SiCl2N(C(CH3)(NCH3))(CH3)* → Me-amd* + SiCl2* on the Ru/Si-terminated (110) surface of CsCl-type RuSi, Me-amd: N,N'-dimethylacetamidinate / optB88-vdW//rev-vdW-DF2 (remark: the same calculation in rev-vdW-DF2 missed its lab check) / forward activation barrier from the adsorbed reactant 0.45 eV
gaseous Si(OH)2(OEt)2, name: diethoxydihydroxysilane / ωB97M-V//ωB97X-D3(BJ) / E(cation, optimized) − E(cation, neutral geometry) -0.77 eV
one Cr atom on a free-standing 1H-WSe2 monolayer with a top-bottom Se vacancy pair at the closest possible separation / HSE06+rVV10 on r²SCAN+rVV10 geometries (remark: not checked against measurements; the top is a crossing of two electronic states; assumes that the spin changes freely) / through-sheet diffusion barrier from where the atom lands 3.18 eV
the gas-phase dissociative ionization e⁻ + TeMe(vinyl) → Te(vinyl) + CH3⁺ + 2 e⁻ / PBE0-D3(BJ)//ωB97X-D3(BJ) (remark: not checked against measurements) / minimum energy thermochemically required for the reaction at 0 K 12.20 eV
In-Ga-Zn oxide (amorphous, 1:3:6 metal atomic ratio), In atom (bonded to 4 O; 3.65 Å from the defect) at an O vacancy holding one H (charge -1; as H on metal; the missing O was bonded to 2 Ga and 2 Zn; nearest metals Ga at 1.3 Å, Zn at 1.8 Å, Zn at 2.0 Å, Zn at 3.1 Å and Ga at 3.6 Å) / LAK on r²SCAN geometries (remark: such values missed their lab check, which had only other elements; a learned potential made the glass; metals trap two of the electrons, and in HSE06 such forms are almost never as stable as charge +1; includes a lasting rearrangement of the glass) / indium-115 quadrupolar coupling C_Q -222 MHz
CNH(a) → CN(a) + H(a) on Ti5Si3(0001)-Si/Ti / rev-vdW-DF2 (remark: the program warned about an electronic state) / transition-state N–H bond length for the bond being broken 1.36 Å / magnitude of the imaginary frequency at the transition state in the rigid-slab approximation 930 cm^-1 / net Bader charge on the adsorbate in the activated complex -1.42 e / change in forward activation energy on including zero-point energy -0.19 eV
gallium- and tantalum-doped TiO2 anatase (1 Ga and 1 Ta in place of titanium in 16 formula units), lowest arrangement found, stress-free, space group Pmm2, the ideal anatase cell's axes a ≤ b, single domain at 0 K and fixed strain / PBEsol (remark: the same calculation in r2SCAN+rVV10 missed its lab check) / effective dielectric constant along the a axis over a ±1 MV/cm field range 58.0 / dielectric polarisation induced along a by a 1 MV cm⁻¹ field 5.04 μC/cm² / volumetric energy density on charging to 1 MV cm⁻¹ along a 2.50 J/cm³
wurtzite GaN with Be on 12.5% of the cation sites and Sn on 12.5% of the cation sites, stress-free, one quasi-random Ga36Be6Sn6N48 cell / r²SCAN+rVV10 (remark: not checked against measurements) / longitudinal bulk acoustic wave velocity along the c axis, open circuit 7.84 km s⁻¹
single gas-phase pair of neutral Ge and I atoms, lowest electronic state located, positive if the negative end points away from I / scalar-relativistic r²SCAN / dipole moment function μ(R) at R = 1.3 Å 2.45 D / dipole moment function μ(R) at R = 1.4 Å 2.52 D / dipole moment function μ(R) at R = 1.5 Å 2.53 D / dipole moment function μ(R) at R = 1.6 Å 2.46 D / dipole moment function μ(R) at R = 1.8 Å 2.08 D / dipole moment function μ(R) at R = 2 Å 1.38 D
initially bare β-Si3N4(10-10), after adsorbing 4.5 Cl per nm², 1.32 nm² cell / HSE06//r²SCAN+rVV10 (remark: a rebuilt layer, which a real surface needn't reach) / vacuum level offset between the modified and unmodified surfaces (modified minus unmodified), referenced to the bulk-like region of the slab 0.20 eV
an extra Mg atom in amorphous Si2N2O, charge +1, Fermi level at mid-gap, mean over cells' lowest sites / r²SCAN+rVV10 on r²SCAN geometries (remark: not checked against measurements; a learned potential made the glass; the guest binds to a flaw of the glass in some cells; charge or spin leaves the guest in some cells) / heat of solution relative to bulk Mg -0.42 eV / incorporation energy relative to an isolated Mg atom -2.24 eV
P42/nmc-phase Hf0.5Zr0.5O2 whose cation sites are 9.38% Be and whose O sites are 4.69% vacant, the vacancies compensating the dopant, unstressed, disorder represented by a single Zr15Hf14Be3O61 quasirandom cell / PBEsol (remark: the same calculation in r2SCAN+rVV10 missed its lab check; the tetragonal cell is distorted, and is tetragonal only on average) / mean static k value at fixed strain 33.2 / smallest eigenvalue of the static εr tensor at zero strain change 24.0 / intermediate principal static dielectric constant at constant strain 33.3 / highest principal component of the static clamped-strain permittivity 42.2
wurtzite AlN in P63mc, As on Al's site, charge +1, spin 1/2, about Cs symmetry, nucleus: Al with 4 N at 1.87 to 1.89 Å, 1.88 Å from the atom with the most spin, mean of 2 alike / r²SCAN on HSE06 geometries (remark: this charge is never the stable one) / e²qQ/h of ²⁷Al -2.77 MHz / spin density integrated over the atom's Voronoi cell 0.004 electrons
elemental silicon-I, silicon self-interstitial adjacent to boron on a lattice site (Si_i–B_Si), charge 0, spin 1/2, about Cs symmetry, nucleus: Si with 4 Si at 2.32 to 2.38 Å, 4.58 Å from the atom with the most spin / HSE06 (remark: this charge is never the stable one) / spin density integrated over the atom's Voronoi cell 0.034 electrons / Np↑ − Np↓ in the atom's PAW sphere 0.007 electrons / atomic d spin population ρd (PAW sphere) 0.003 electrons
substitutional Si on the Al site at the 180° domain wall lying in the (10-10) plane of wurtzite AlN, zigzag inversion domain wall IDB*, defect charge +1, one defect in every 185 Å² of wall plane / PBEsol on r²SCAN+rVV10 geometries (remark: not checked against measurements; uncorrected for its images' field, which can attract the wall) / domain-wall binding energy of the defect (positive = bound) 0.093 eV / energy difference between the two domains (absolute value) 0.000 eV
amorphous Nb2O5, one He atom, at one cell's bottleneck, in a ring of 5 Nb and 5 O atoms, centred 2.15 Å from the nearest atom of the undisturbed glass, closest contact He to O 2.26 Å, at the transition state / r²SCAN+rVV10 (remark: a learned potential made the glass) / highest harmonic frequency of the guest (host atoms fixed) 510 cm^-1 / 2nd highest guest harmonic frequency in the frozen-host approximation 370 cm^-1